| formula | symmetry | case | theory | remark | result |
|---|---|---|---|---|---|
| alpha-quartz silica | - | P replacing O (P<sub>O</sub>), charge -1, C1 symmetry, atom: the defect's P, with 2 Si as neighbours | PBEsol at r2SCAN's lattice | - | highest single-atom vibrational wavenumber with all other atoms frozen 476 cm-1 |
| polar orthorhombic hafnium oxide | Pca2<sub>1</sub>, orthorhombic | defect pair of interstitial O and H at an interstitial site (O<sub>i</sub>–H<sub>i</sub>), charge +1, at a 3-fold site of O, C1 symmetry, atom: the defect's H, with 1 O and 2 Hf as neighbours | r2SCAN | the structure may be metastable in r2SCAN | highest single-atom vibrational wavenumber with all other atoms frozen 3517 cm-1; ν̃_E (intermediate-stiffness axis, all other atoms fixed) 938 cm-1; Einstein wavenumber along the softest principal axis (all other atoms fixed) 789 cm-1 |